Q: What does GGA-PBEsol give for Sr2InVO6 in Fm-3m (+1.5% shear strain between [110] and [001])?
A: The calculated band-gap energy is 1.64 eV.

Q: What does HSE06@PBE give for rhombohedral YLuSe2F2 in R-3m (under biaxial strain of -1.6% in the (0001) plane)?
A: The calculated band-gap energy is 2.59 eV.

Task: estimate the GGA-PBE result for orthorhombic Mg3ZnO4 in Cmmm.
Answer: calculated band-gap energy 2.88 eV

Q: What does r2SCAN+D3(BJ) give for hexagonal TaPI in P-6m2 (P-6m2 ordering, 35% unlike pairs)?
A: The calculated band-gap energy is 0.00 eV.